Simulation summary

ordered Ga0.5Al0.5Cl2 in P2_1/c, No. 14, (001) face, 9.4 Å film; DFT (PBEsol); theoretical VBM–CBM gap: 4.38 eV